Calculated properties

amorphous HfO2 with 6.7 OH per nm², surface Hf atom (bonded to 6 O, and to F of the adsorbate; 3.3 Å below the adsorbate-free surface's top heavy atom) beside intact adsorbed SF4, coverage 0.84 per nm²
functional: HSE06 ΔSCF on r²SCAN+rVV10 geometries
remark: its lab check passed, but had no case like this; one small patch, and a learned potential made the glass; its calibration, in a metal, may not carry over; less sure for a transition metal in a compound
E_B(Hf 4f7/2) (adsorbate-free surface E_vac = 0, calibrated to one experimental line): 20.87 eV